DFT results

- Ta<sub>3</sub>Mo<sub>8</sub>(100) surface (space group No. 12), 11.3 Å film: SG4 (remark: doubtful: it includes the strain energy of another functional's geometry) E<sub>surf</sub> 3.8 J m-2
- TlZnCl3 (space group C2/m), (001) surface, 4.9 Å film: vdW-DF3-opt1 (remark: doubtful: it includes the strain energy of another functional's geometry) E<sub>surf</sub> 0.1 J m-2
- Ba<sub>2</sub>Zn(101) surface (space group No. 140), 8.2 Å film: LDA E<sub>surf</sub> 0.8 J m-2
- Mn<sub>2</sub>IrN(11-20) surface (space group No. 187), 11.9 Å film: GGA-PBEsol (remark: doubtful) E<sub>surf</sub> 3.2 J m-2